h-boron nitride, C(B)-V(B) pair, at the measured lattice, charge -1, spin 1/2, about Cs symmetry, nucleus: B with 3 N at 1.40 to 1.49 Å, 3.75 Å from the atom with the most spin / DFT-HSE06 (remark: in a test radical the isotropic part was over 25% off the all-electron value) / a_iso(¹¹B) 9.75 MHz / dipolar hyperfine coupling T of ¹¹B (A∥ = a_iso + 2T) 5.07 MHz